1. manganese cobalt boride MnCoB (Fmmm): revPBE calculated VBM–CBM gap 0.0 eV
2. LuNi2B2C (I4/mmm), (100) surface, 3.4 Å thin film: PBE (remark: doubtful: it includes the strain energy of another functional's geometry) surface energy σ 2.2 J/m2
3. bismuth tantalum niobium selenide Bi2TaNbSe8, 2D form: PBE (remark: doubtful: it includes the strain energy of another functional's geometry) E_f -0.5 eV/atom
4. zirconium molybdenum nitride ZrMoN2 (P-6m2), (11-20) surface, 7.4 Å thin film: PBEsol DOS within ~0.2 eV of E_F 0.607 states/eV per atom
5. cobalt carbide Co2C (Pnnm), (100) surface, 10.8 Å thin film: LDA electron work function 5.0 eV
6. TaMoS4 (Pm): PBE (remark: doubtful: it includes the strain energy of another functional's geometry) E_f -1.0 eV/atom
7. Mg3Zn3Te5Se (P31m): PBEsol ρ 4.630 g/cm^3, mean nearest-neighbour distance 2.612 angstrom, length of lattice vector a 7.520 angstrom, c 7.222 angstrom, average bond length from Te to its 4 closest atoms 2.710 angstrom, average bond length from Se to its 4 closest atoms 2.528 angstrom
8. Cd2HgS2Se (P3m1), neutral Hg on the Cd site (Hg_{Cd}) (next to 1 S and 3 Se), relative to the pure elements, supercell of 24 atoms: PBE E_form 0.8 eV
9. LiAgTaNbO6 (R3): WC effective mass of electrons 1.33 m_e
10. LaSi2NbO8 (I-4m2): MACE-MPA-0 (machine-learned potential) elastic tensor component C44 43.71 GPa, Voigt-Reuss-Hill Poisson ratio ν_VRH 0.349, isotropic aggregate V_P 7.080 km s⁻¹, polycrystalline transverse sound velocity 3.413 km s⁻¹, Debye temperature from elastic constants 495.5 K
11. rutile VO2, (100) surface, 6.8 Å thin film: PBEsol DOS within ~0.2 eV of E_F 0.421 states/eV per atom, spin polarization P close to the Fermi level 81.44 %, maximum local spin moment 1.418 Bohr magnetons
12. ordered In0.5Ga0.5S (Pmn2_1): r²SCAN+D3(BJ) (remark: doubtful: it includes the strain energy of another functional's geometry) E_f -0.7 eV/atom
13. ordered Sn0.5Si0.5O2 (Pmn2_1): mBJ calculated VBM–CBM gap 3.5 eV
14. MgZnSe2 (R3m), (11-20) surface, 6.1 Å film: WC calculated VBM–CBM gap 2.3 eV
15. ordered In0.25Ga0.75Te (I422): PBE V/N 30 Å3/atom
16. Ga2Al3Sb4As (R3m), (11-20) surface, 8.7 Å thin film: PBE ionization potential 4.8 eV